{"formula": "HfTe5", "case": "neutral Hf-on-Te antisite (site 5 of 5) in a sheet, 30-atom cell, Hf-rich", "xc": "PBEsol", "remark": "doubtful: a label or description may not fit the structure that was computed", "defect formation energy [eV]": -0.47}
{"formula": "ScTeSe4", "sg": "C2/m", "case": "ultrathin sheet, thickness 1 layer", "xc": "LDA", "electron work function [eV]": 6.30}
{"formula": "Co2PdNi", "sg": "P-6m2", "xc": "SevenNet-0 (machine-learned potential)", "compression modulus [GPa]": 236}
{"formula": "CrNi3", "sg": "P4/mmm", "xc": "HSE06", "N(E) within ~0.4 eV of E_F [states/eV per atom]": 0.801}
{"formula": "Al2RhIr3W2", "sg": "I4mm", "xc": "PBEsol", "N(E) within ~0.4 eV of E_F [states/eV per atom]": 0.313, "isotropic shear modulus μ (Hill approximation) [GPa]": 173.2, "Hill Young's modulus E_H [GPa]": 433.3, "maximum phonon frequency at Γ (simulation cell) [cm^-1]": 372.8, "mixing energy relative to WRh2Al and WIr2Al in the P4/mmm structure [meV atom⁻¹]": -3.905, "polycrystalline Poisson's ratio ν (Hill average)": 0.251}
{"formula": "In4AuIrSr2", "sg": "Amm2", "case": "neutral V(Ir) defect, 32-atom host supercell", "xc": "rev-vdW-DF2", "N(E) within ~0.4 eV of E_F [states/eV per atom]": 0.492}
{"formula": "(11-20)-oriented Ni3Co surface", "sg": "R-3m", "case": "d_slab = 3.7 Å", "xc": "PBEsol", "N(E) within ~0.2 eV of E_F [states/eV per atom]": 1.590, "degree of spin polarisation around E_F [%]": -79.67, "maximum spin magnetic moment on a single atom [Bohr magnetons]": 1.970}
{"formula": "Au9CuAg2", "sg": "Cmmm", "xc": "HISS", "N(E) within ~0.4 eV of E_F [states/eV per atom]": 0.215, "mixing energy relative to Au3Cu and Au3Ag in the P4/mmm structure [meV atom⁻¹]": 12.63}